Simulation summary

r2SCAN+rVV10 gives the (110) surface of Cs2Ni3S4 (space group Fmmm) (5.0 Å film) (remark: doubtful: the cells may differ in a second way, such as a distortion that only some of them made, so their differences needn't come from the stated change) an ionization energy of 2.96 eV.
r2SCAN+rVV10 predicts that Mn substituting for Cu (site 1 of 2) in famatinite Cu3SbS4 (space group I-42m) (1 in 12) has a density of states within about 0.4 eV of the Fermi level of 0.267 states/eV per atom, a spin polarisation near the Fermi level of -4.26 %, a net spin moment of the cell of 4.534 μB and a largest spin moment on one atom of 4.179 μB.
r²SCAN predicts that a neutral Nb monovacancy in TiTa<sub>2</sub>NbMo<sub>4</sub> (space group R-3m) (simulation box of 32 atoms) has a density of states within about 0.4 eV of the Fermi level of 0.913 states/eV per atom.
GGA-PBEsol predicts that HfGa<sub>3</sub> (space group Fmmm) has a theoretical band gap of 0.00 eV.
GGA-PBEsol predicts that the (100) surface plane of Ir<sub>8</sub>Cu (space group I4/mmm) (film thickness 8.1 Å) has a work function of 5.05 eV.
HSE gives a (100) film of WAgCu (about 11 Å thick, with Ru for the outermost Ag) a theoretical band gap of 0.00 eV.
DFT-LDA gives P substituting for As in Ca4NAsTe (space group Cmcm) (1 in 4) (remark: doubtful: it includes the strain energy of another functional's geometry) a substitution energy of 0.31 eV.
DFT-LDA gives the (11-20) surface plane of GaAl<sub>5</sub> (space group P-6m2) (film thickness 8.5 Å) (remark: doubtful: it includes the strain energy of another functional's geometry) a surface energy of 0.97 J/m².